formula & space group & method & thermal expansion coefficient along the c axis at room temperature calculated with r2SCAN [×10⁻⁶ K⁻¹] \\
\hline
Mo6Be2C7 & No. 166 & r²SCAN, quasi-harmonic to first order & 3.8 \\